Calculations on a neutral Sn-on-Ga antisite in Zr4GaSnC2 [P-6m2] (32-atom cell, from the pure elements) with MACE-MPA-0 (machine-learned potential) yield an E_f of -0.20 eV.